First-principles data

transition-state theory on rev-vdW-DF2//r2SCAN+rVV10 predicts that the reaction RuO4 → RuO3* + O* at a full inhibitor layer of 1-octanethiol (bound by OctSH → C8H17S* + ½ H2; 5.7 per nm²) on clean Ru(0001) surface (lateral cell area 1.57 nm², under 10 Pa of gas) (remark: not checked against measurements; from a constrained structure, not a true saddle; other bonds change too; the adsorbed precursor is ionized, so this holds only at about one per cell; the inhibitors move aside, over an unknown barrier; the rate leaves out the wait in a deeper state, so may be far too fast; the top may be a constrained point on the way into the layer; with estimated vibrations) has a log10 of the net rate per site in s⁻¹ at 150 °C, for this reaction in the absence of competing ones of -4.9, a log10 of the net rate per site in s⁻¹ at 250 °C, for this reaction in the absence of competing ones of -3.8 and a log10 of the net rate per site in s⁻¹ at 350 °C, for this reaction in the absence of competing ones of -3.1.

transition-state theory on optB88-vdW//r2SCAN+rVV10 predicts that trichloro(cyclopentadienyl)hafnium adsorbed on a full inhibitor layer of aniline (bound by aniline + OH* → C6H6N* + H2O; 4.2 per nm²) on amorphous HfO$_2$ with 6.7×10¹⁴ OH/cm² (lateral cell area 1.19 nm², under 10 Pa of gas) (remark: not checked against measurements; one patch of a glass that a learned potential made; with estimated vibrations) has a common logarithm of the fraction of sites occupied by the intact molecule at equilibrium at 250 °C, disregarding reactions of -7.5.

transition-state theory on optB88-vdW//r2SCAN+rVV10 predicts that the reaction C7H5O2* → C7H5O* + O* at a full inhibitor layer of benzoic acid (bound by PhCOOH → C7H5O2* + ½ H2; 5.4 per nm²) on clean Cu(111) surface (1.48 nm² supercell) (remark: r2SCAN+rVV10 missed its lab check on layers' densities and losses; faster ways of decomposing weren't searched; other bonds change too; the product can fall back, so it assumes a further step that takes 1 s; the products may lie far above their lowest places; with estimated vibrations) has a log10 of the net rate per site in s⁻¹ at 150 °C, for this reaction in the absence of competing ones of -24.3, a log10 of the net rate per site in s⁻¹ at 250 °C, for this reaction in the absence of competing ones of -19.7, a log10 of the net rate per site in s⁻¹ at 350 °C, for this reaction in the absence of competing ones of -16.6 and a log10 of the net rate per site in s⁻¹ at 450 °C, for this reaction in the absence of competing ones of -14.4.

transition-state theory on r2SCAN+rVV10 predicts that the reaction [C4H9S]* + AlH3(NMe3) → H* + [C4H9S]AlH2(NMe3) (AlH3(NMe3) = trihydrido(trimethylamine)aluminium) at a full inhibitor layer of butanethiol (bound by BuSH → C4H9S* + ½ H2; 5.6 per nm²) on bare TiN(100) (1.78 nm² cell, gas at 10 Pa) (remark: not checked against measurements; a higher saddle may lie on the way; from a constrained structure, not a true saddle; the reference layer relaxed to a lower form; the top is only an upper limit; the top may be a constrained point on the way into the layer; with estimated vibrations) has a k$_B$ T² d ln k/dT for the reaction from the adsorbed state at 250 °C of 1.67 eV, a log10 A (s⁻¹), reaction from the adsorbed state, 250 °C of 12.5, a log10 of the first-order rate constant for reaction of the adsorbed species, in s⁻¹, at 250 °C of -3.6 and a log10 γ (γ = reaction probability per collision) at 250 °C of -18.4.

transition-state theory on ωB97M-V//r2SCAN+rVV10 predicts that the reaction O-H* + Ni(dmap)2 → O-Ni(dmap)* + Hdmap (Ni(dmap)2 = bis(1-dimethylamino-2-propoxo)nickel) at a full inhibitor layer of (dimethylamino)trimethylsilane (bound by SiMe3(NMe2) + H* → SiC3H9* + C2H7N; 0.7 per nm²) on methylated amorphous SiO2 (a model of SiOCH), with 2.8 Si-CH3 and 1.4 OH per nm² (1.45 nm² cell, gas at 10 Pa) (remark: not checked against measurements; an unconfirmed saddle; one patch of a glass that a learned potential made; the slab may have a lower form; with estimated vibrations) has a k$_B$ T² d ln k/dT for the reaction from the adsorbed state at 250 °C of 0.52 eV, a log10 of the first-order rate constant for reaction of the adsorbed species, in s⁻¹, at 250 °C of 9.2 and a log10 γ (γ = reaction probability per collision) at 250 °C of -4.2.

transition-state theory on rev-vdW-DF2//r2SCAN+rVV10 predicts that H2O adsorbed on a full inhibitor layer of octylphosphonic acid (bound by OctPO3H2 → PC8H18O3* + ½ H2; 5.4 per nm²) on clean W(110) surface (lateral cell area 1.48 nm², under 10 Pa of gas) (remark: r2SCAN+rVV10 missed its lab check on layers' densities and losses) has a common logarithm of the fraction of sites occupied by the intact molecule at equilibrium at 250 °C, disregarding reactions of -9.4.

r2SCAN+rVV10 predicts that the reaction Ru(CO)3(dmbd·H)* + H2 → Ru(CO)2(dmbd·H)(H2)* + CO on amorphous WO3 with 4.1 OH per nm² (a model of tungsten's native oxide), carrying the product of O-H* + Ru(dmbd)(CO)3 → O-Ru(CO)3(dmbd·H)* (1.46 nm² supercell) (remark: not checked against measurements; one patch of a glass that a learned potential made) has an adsorbed-product state energy with respect to the isolated reactants of 0.80 eV, a reaction energy to the fully separated products, referenced to the separated reactants of 1.01 eV and a gaseous product desorption energy of 0.21 eV.